DFT results

amorphous mixed oxide of indium, gallium and zinc in the atomic proportions 5:1:3, O atom (neighbours In at 2.12 Å (which has 6 O), In at 2.14 Å (6 O), In at 2.20 Å (5 O), In at 2.25 Å (6 O); 2.53 Å from the defect) at interstitial H (charge -1; as H on metal; nearest metals In at 1.9 Å, In at 1.9 Å, In at 2.5 Å, In at 2.8 Å and Zn at 3.3 Å) | r2SCAN ΔSCF (remark: not checked against measurements; a learned potential made the glass; usually not the lowest form at this charge; without the cell's charged background, about 0.2 eV higher per unit of positive charge) | core-level O 1s binding-energy shift (relative to its element's mean in the defect-free film) -0.71 eV
a-Ta2O5 with an OH site density of 4.7 sites/nm², reaction O-H* + Ru(EtCp)2 → O-Ru(EtCp)* + EtCpH (Ru(EtCp)2 = bis(ethylcyclopentadienyl)ruthenium) at a full inhibitor layer of butylphosphonic acid (bound by BuPO3H2 + OH* → PC4H10O3* + H2O; 4.7 per nm²), less one molecule per cell,, 1.27 nm² periodic slab, gas held at 10 Pa | transition-state theory on r2SCAN+rVV10 (remark: not checked against measurements; from a constrained structure, not a true saddle; one patch of a glass that a learned potential made; the reference layer relaxed to a lower form; the separated products may be too high; the slab has a lower form; with estimated vibrations) | log10 of the net rate per site in s⁻¹, ignoring competing reactions (150 °C) -29.3 | log10 of the net rate per site in s⁻¹, ignoring competing reactions (250 °C) -24.1 | log10 of the net rate per site in s⁻¹, ignoring competing reactions (350 °C) -20.6
Ta(NH)F3* dissociation to Ta(NH)F2* + F* over ε-TaN(10-11) with N termination | harmonic transition-state theory on rev-vdW-DF2 (remark: this method missed its lab check on barriers; an earlier saddle may be higher) | log10 of the forward rate constant in s⁻¹ (200 °C) 9.3 | log10 of the forward rate constant in s⁻¹ (300 °C) 10.0 | log10 of the forward rate constant in s⁻¹ (400 °C) 10.5 | log10 of the backward rate constant in s⁻¹ (300 °C, per site at unit coverages) 5.0
hydroxylated monoclinic ZrO2(-111) with 4.5 bridging OH nm⁻², bis(ethylbenzene)molybdenum adsorbed, 1.33 nm² periodic slab, gas held at 10 Pa | transition-state theory on optB88-vdW//r2SCAN+rVV10 (remark: not checked against measurements) | log10 of the equilibrium fractional coverage by the intact molecule, ignoring reactions (250 °C) -3.4
AlN (space group P63mc), ordered alloy with Ca on 1 of 8 Al sites, wurtzite structure, neutral Al7CaN8 cell of symmetry Cm, in tension along [0001], other stresses relaxed | r²SCAN (remark: the cell distorts with no load, and only one orientation of that was followed; on a k-mesh that may miss the band edges) | theoretical band gap (from the highest filled to the lowest empty level, so zero if the guest adds carriers, at 11.7% tensile strain) 0.63 eV | theoretical band gap (from the highest filled to the lowest empty level, so zero if the guest adds carriers, at 12.2% tensile strain) 0.64 eV | theoretical band gap (from the highest filled to the lowest empty level, so zero if the guest adds carriers, at 12.5% tensile strain) 0.64 eV | theoretical band gap (from the highest filled to the lowest empty level, so zero if the guest adds carriers, at 12.8% tensile strain) 0.64 eV
In2O3 with an amorphous structure, In atom (neighbours O at 2.04, 2.06, 2.12, 2.19 and 2.43 Å; nearest metal In at 3.13 Å; 2.64 Å from the defect) at an O vacancy (charge +2; the missing O was bonded to 4 In; nearest metals In at 2.5 Å, In at 2.6 Å, In at 2.6 Å, In at 2.8 Å and In at 3.3 Å) | LAK ΔSCF on r2SCAN geometries (remark: not checked against measurements; a learned potential made the glass; without the cell's charged background, about 0.2 eV higher per unit of positive charge) | core-level In 3d binding-energy shift (relative to its element's mean in the defect-free film) 0.47 eV
molecular O2 interstitial defect in amorphous InZnO (In/Zn = 1/1), site by a void, relaxed structure for q = 0: triplet O2, zero metal coordination on each O | HSE (remark: a learned potential made the glass; not checked against measurements, and a related check on crystals missed; one site in one model) | effective correlation energy U 2.12 eV
β-Ga2O3 (space group C2/m) doped with 9.5×10²⁰ cm⁻³ In substituting for 2.5% of the Ga, neutral dopants periodically arranged on sites with 6-fold oxygen coordination, undoped lattice constants from r2SCAN, SOC omitted | TASK on r2SCAN geometries (remark: not checked against measurements) | dopant scattering potential for electrons (rms matrix element times cell volume, between states 0.67 Å⁻¹ apart and 1.19 eV from the band edge) 15 eV Å³
bare RuAl(110), surface Ru atom (bonded to H, 6 Al and 4 Ru, and to Al of the adsorbate; 0.1 Å above the adsorbate-free surface's top heavy atom) beside reacted AlHMe2 (split into C2H6Al (on Ru) and H (on Ru)), coverage 1.00 per nm² | PBEsol ΔSCF on r2SCAN+rVV10 geometries (remark: its lab check passed, but had no case like this; other products may be lower) | core-level Ru 3d5/2 binding-energy shift (relative to the substrate's own line) 0.06 eV
orthorhombic Pca2_1 HfO2:Zr with Zr on 25% of cation sites and the dopants put into adjacent cation planes in turn, the planes normal to the polar phase's c axis, uniform switching with interconversion of polar and spacer layers, Hf24Zr8O64 supercell, no external stress | r²SCAN (remark: not checked against measurements; another path to the same state is lower) | switching barrier 65.7 meV per formula unit
reaction of NH3(aq) with the low-k SiOCH model cluster Si(CH3)3-OSiH3 that cleaves the Si–O bond, associative attack at 1 molar etchant, with 3 more water molecules included explicitly | ωB97M-V/SMD//B3LYP-D4 (remark: this method missed its lab check; the change with temperature is unreliable) | Gibbs energy barrier at 80 °C (largest rise from the reactants or any minimum reached first) 122.8 kJ/mol | log10 of the Eyring rate per bond in s⁻¹ (80 °C, 1 mol/L of etchant) -5.3
low-density a-InGaZnO4 (ρ = 4.75 g/cm³), O atom (bonded to 1 Ga and 3 Zn at 1.86 to 2.05 Å), non-defective cell, melt-quench realization 2 | HSE06 on r2SCAN geometries (remark: such values missed their lab check; a learned potential made the glass) | quadrupole coupling C_Q of ¹⁷O 1.79 MHz
monoclinic hafnium oxide, Ru-for-Hf substitution (Ru_Hf), net spin moment: 0 μB for charge -2, 1 μB for charge -3 | DD-r2SCAN (remark: a lower electronic state was found; one charge is never the lowest (negative U); such values missed their lab check) | vertical photoionization energy (electron release from charge -3) 3.61 eV
gaseous Ge(allyl)Me3, name: (allyl)trimethylgermane | ωB97X-D3(BJ) | zero-point energy 4.930 eV
the product complex of the gas-phase reaction MoF6 + Si(OH)(NH2)3 → Mo(OSi(NH2)3)F5 + HF, singlet; second reactant: a molecular model of a silanol on nitride; surface modeled: silicon nitride | ωB97M-V//ωB97X-D3(BJ) (remark: not checked against measurements) | enthalpy at 298 K relative to the separated reactants -77.0 kJ/mol
Si (silicon), C–F defect pair (C_Si–F_i), charge 0, spin 1/2, about Cs symmetry, nucleus: Si with 4 Si at 2.35 to 2.39 Å, 5.14 Å from the atom with the most spin | PBEsol on HSE06 geometries (remark: this charge is never the stable one; probably depends on the cell's size; the isotropic part lacks core polarization) | isotropic ²⁹Si hyperfine coupling a -43.3 MHz | axial ²⁹Si hyperfine coupling b (A∥ = a + 2b) -1.46 MHz